Simulation summary

[DFT (r2SCAN)] strontium gold silicide (SrAuSi) in P-3m1, No. 164, Ca_{Sr}, 1 of 18 replaced: lattice constant a = 4.268 Å, lattice constant c = 9.290 Å, mean distance from the doped site to its 12 nearest neighbours = 3.350 Å, change in volume per atom = -0.563 %